Computed values

compound & space group & theory & remark & maximum zone-center phonon frequency (no LO-TO splitting) [1/cm] \\
\hline
VIr$_{3}$ & Pm-3m & SevenNet-l3i5 (machine-learned potential) & without LO-TO splitting & 171 \\
SrMgAu$_{2}$Sn$_{2}$ & P-3m1 & DFT-PBEsol & without LO-TO splitting & 195 \\